| Formula | Symmetry | Case | Theory | Result |
|---|---|---|---|---|
| yttrium scandium aluminum oxide (Y₂ScAlO₆) | R3̄, rhombohedral | (112̄0) facet, 8.2 Å slab | hybrid DFT (HSE06) | calculated smallest valence-to-conduction band gap at the same k-point 5.165 eV |
| 2H-moly disulfide | P6₃/mmc, hexagonal | point defect Ir_Mo, substituted fraction x = 1/8 | MN15-L | calculated widest gap in the density of states around EF 0.342 eV; calculated E_LUMO − E_HOMO 0.000 eV |
| MgScAu₂ intermetallic | Fm3̄m, cubic | (110) facet, 14.0 Å slab | DFT-PBEsol | specific surface energy 1.20 J/m^2 |
| ordered BaTe₀.₂₅Se₀.₇₅ | Im3̄m, cubic | - | hybrid DFT (HSE06) | calculated VBM–CBM gap 1.87 eV |